First-principles data

crystal; symmetry; case; functional; result; experiment
CdZnSSe; P3m1; under an applied pressure of 2 GPa; PBEsol; lowest zone-centre optic mode frequency (negative when imaginary) 40.42 cm-1; -
titanium monosilicide; Cmmm; under an applied pressure of 2.5 GPa; LDA; lowest zone-centre optic mode frequency (negative when imaginary) 148.1 cm-1; -
α-quartz SiO2; P3221; at 6 GPa; r2SCAN; "lowest zone-centre optic mode frequency (negative when imaginary) 150.4 cm-1; orientationally averaged electronic relative permittivity ε_r,∞ 2.522; directionally averaged long-wavelength refractive index 1.588; birefringence (n_e − n_o) 0.011"; "SiO2 (quartz (amethyst), P3121) at ambient pressure: size of the birefringence 0.009 (single crystal); SiO2 (quartz, P3121) at ambient pressure: refractive index 1.54 (natural); SiO2 (α-quartz, P3121) at ambient pressure: electronic permittivity 2.4"
Ge5Si; P3m1; at 0.5 GPa; Tersoff (force field); lowest zone-centre optic mode frequency (negative when imaginary) 93.97 cm-1; -